Computed values

Task: estimate the r2SCAN meta-GGA result for an O atom (bonded to 2 In and 1 Ga; 3.01 Å from the defect) at interstitial H (charge +1; as a hydroxyl; nearest metals Ga at 2.4 Å, Ga at 2.6 Å, In at 2.6 Å, Zn at 2.8 Å and In at 3.3 Å) in a-InGaZnO (In:Ga:Zn = 1:4:1) (remark: not checked against measurements; a learned potential made the glass; includes a lasting rearrangement of the glass; without the cell's charged background, about 0.2 eV higher per unit of positive charge; with the core hole its sign may differ).
Answer: initial-state oxygen 1s core-electron binding energy minus its mean value in the film without defects 0.11 eV and change in the atom's initial-state O 1s binding energy on introducing the defect -0.01 eV

Q: What does r2SCAN meta-GGA give for an O atom (bonded to 2 In and 1 Ga; 2.89 Å from the defect) at an O vacancy holding two H (charge 0; as two H on metals; the missing O was bonded to 4 In; nearest metals In at 2.2 Å, In at 2.2 Å, In at 2.3 Å, In at 2.4 Å and Ga at 3.7 Å) in amorphous indium-gallium oxide (2:1 In:Ga) (remark: not checked against measurements; a learned potential made the glass; with the core hole its sign may differ)?
A: The initial-state oxygen 1s core-electron binding energy minus its mean value in the film without defects is 0.06 eV and the change in the atom's initial-state O 1s binding energy on introducing the defect is 0.07 eV.

Q: What does r2SCAN meta-GGA give for an O atom (bonded to 2 In and 1 Ga; 3.35 Å from the defect) at an O vacancy (charge +2; the missing O was bonded to 2 In and 1 Ga; nearest metals Ga at 2.3 Å, In at 2.5 Å, In at 2.6 Å, Zn at 2.9 Å and In at 3.1 Å) in a-InGaZnO (In:Ga:Zn = 3:2:1) (remark: not checked against measurements; a learned potential made the glass; without the cell's charged background, about 0.2 eV higher per unit of positive charge; with the core hole its sign may differ)?
A: The initial-state oxygen 1s core-electron binding energy minus its mean value in the film without defects is 0.03 eV and the change in the atom's initial-state O 1s binding energy on introducing the defect is 0.06 eV.

Q: What does r2SCAN meta-GGA give for an O atom (bonded to 3 Ga; 2.84 Å from the defect) at an O vacancy (charge 0; the missing O was bonded to 2 Ga and 1 Zn; nearest metals Zn at 1.5 Å, Ga at 1.9 Å, Ga at 2.4 Å, Ga at 2.9 Å and Zn at 3.2 Å) in amorphous gallium-zinc oxide (1:2 Ga:Zn) (remark: not checked against measurements; a learned potential made the glass; includes a lasting rearrangement of the glass; with the core hole its sign may differ)?
A: The initial-state oxygen 1s core-electron binding energy minus its mean value in the film without defects is 0.29 eV and the change in the atom's initial-state O 1s binding energy on introducing the defect is 0.32 eV.

Task: estimate the r2SCAN meta-GGA result for an O atom (bonded to 2 In and 1 Ga; 3.96 Å from the defect) at an O vacancy with one H 2.2 Å away (charge -1; as H on metal; the missing O was bonded to 2 Ga and 1 Zn; the metals nearest to the vacant site are Ga at 1.6 Å, Ga at 1.6 Å, Zn at 2.1 Å, Ga at 3.2 Å and Zn at 3.4 Å) in a-InGaZnO4 (cooling rate 3 K/ps) (remark: not checked against measurements; a learned potential made the glass; metals trap two of the electrons, and in HSE06 such forms are almost never as stable as charge +1; without the cell's charged background, about 0.2 eV higher per unit of positive charge; with the core hole its sign may differ).
Answer: initial-state oxygen 1s core-electron binding energy minus its mean value in the film without defects -0.82 eV and change in the atom's initial-state O 1s binding energy on introducing the defect -0.17 eV

Task: estimate the r2SCAN meta-GGA result for an O atom (bonded to 2 Ga and 2 Zn; to 2 Ga and 1 Zn without the defect; 2.05 Å from the defect) at an O vacancy (charge +2; the missing O was bonded to 2 Ga and 1 Zn; nearest metals Ga at 1.7 Å, Ga at 2.0 Å, Zn at 2.3 Å, Ga at 2.6 Å and Ga at 2.7 Å) in amorphous gallium-zinc oxide (1:1 Ga:Zn) (remark: not checked against measurements; a learned potential made the glass; without the cell's charged background, about 0.2 eV higher per unit of positive charge; with the core hole its sign may differ).
Answer: initial-state oxygen 1s core-electron binding energy minus its mean value in the film without defects 0.91 eV and change in the atom's initial-state O 1s binding energy on introducing the defect 0.69 eV

Task: estimate the r2SCAN meta-GGA result for an O atom (neighbours Ga at 1.84 Å (which has 4 O), Ga at 1.95 Å (4 O), In at 2.12 Å (6 O); 2.35 Å from the defect) at interstitial H (charge -1; as H on metal; nearest metals Zn at 1.6 Å, Ga at 1.7 Å, Ga at 3.2 Å, Ga at 3.5 Å and Zn at 3.6 Å) in a-InGaZnO (In:Ga:Zn = 2:3:1) (remark: not checked against measurements; a learned potential made the glass; usually not the lowest form at this charge; without the cell's charged background, about 0.2 eV higher per unit of positive charge; with the core hole its sign may differ).
Answer: initial-state oxygen 1s core-electron binding energy minus its mean value in the film without defects -0.52 eV and change in the atom's initial-state O 1s binding energy on introducing the defect -0.77 eV

Task: estimate the r2SCAN meta-GGA result for an O atom (bonded to 2 In and 1 Ga; 3.75 Å from the defect) at an O vacancy (charge +2; the missing O was bonded to 1 In and 2 Ga; nearest metals Ga at 2.4 Å, In at 2.5 Å, Ga at 2.5 Å, In at 3.1 Å and Ga at 3.6 Å) in amorphous indium-gallium oxide (1:2 In:Ga) (remark: not checked against measurements; a learned potential made the glass; includes a lasting rearrangement of the glass; without the cell's charged background, about 0.2 eV higher per unit of positive charge; with the core hole its sign may differ).
Answer: initial-state oxygen 1s core-electron binding energy minus its mean value in the film without defects 0.00 eV and change in the atom's initial-state O 1s binding energy on introducing the defect 0.25 eV

Task: estimate the r2SCAN meta-GGA result for an O atom (bonded to 1 Ga and 2 Zn; 3.02 Å from the defect) at an O vacancy (charge 0; the missing O was bonded to 2 Ga and 1 Zn; nearest metals Ga at 1.4 Å, Zn at 1.7 Å, Ga at 1.8 Å, Zn at 3.3 Å and Ga at 3.5 Å) in amorphous gallium-zinc oxide (2:1 Ga:Zn) (remark: not checked against measurements; a learned potential made the glass; with the core hole its sign may differ).
Answer: initial-state oxygen 1s core-electron binding energy minus its mean value in the film without defects -0.41 eV and change in the atom's initial-state O 1s binding energy on introducing the defect -0.02 eV

Q: What does r2SCAN meta-GGA give for an O atom (bonded to 3 Ga; 3.43 Å from the defect) at an O vacancy (charge 0; the missing O was bonded to 3 Ga; nearest metals Ga at 1.4 Å, Ga at 1.5 Å, Ga at 2.8 Å, Ga at 3.2 Å and Ga at 3.3 Å) in amorphous Ga2O3 (remark: not checked against measurements; a learned potential made the glass; with the core hole its sign may differ)?
A: The initial-state oxygen 1s core-electron binding energy minus its mean value in the film without defects is 0.25 eV and the change in the atom's initial-state O 1s binding energy on introducing the defect is -0.12 eV.

Q: What does r2SCAN meta-GGA give for an O atom (bonded to 1 In and 3 Zn; 2.85 Å from the defect) at an O vacancy with one H 3.7 Å away (charge -1; as H on metal; the missing O was bonded to 1 Ga and 3 Zn; the metals nearest to the vacant site are Ga at 1.3 Å, Ga at 1.7 Å, Zn at 2.3 Å, Zn at 3.3 Å and Zn at 3.4 Å) in a-InGaZnO (In:Ga:Zn = 1:3:6) (remark: not checked against measurements; a learned potential made the glass; metals trap two of the electrons, and in HSE06 such forms are almost never as stable as charge +1; without the cell's charged background, about 0.2 eV higher per unit of positive charge; with the core hole its sign may differ)?
A: The initial-state oxygen 1s core-electron binding energy minus its mean value in the film without defects is -0.47 eV and the change in the atom's initial-state O 1s binding energy on introducing the defect is 0.11 eV.

Task: estimate the r2SCAN meta-GGA result for an O atom (bonded to 1 Ga and 2 Zn; 3.78 Å from the defect) at interstitial H (charge -1; as a hydroxyl; nearest metals Ga at 2.5 Å, Ga at 2.5 Å, Ga at 2.5 Å, Zn at 2.6 Å and Ga at 3.2 Å) in amorphous gallium-zinc oxide (5:1 Ga:Zn) (remark: not checked against measurements; a learned potential made the glass; metals trap two of the electrons; without the cell's charged background, about 0.2 eV higher per unit of positive charge; with the core hole its sign may differ).
Answer: initial-state oxygen 1s core-electron binding energy minus its mean value in the film without defects -0.66 eV and change in the atom's initial-state O 1s binding energy on introducing the defect -0.07 eV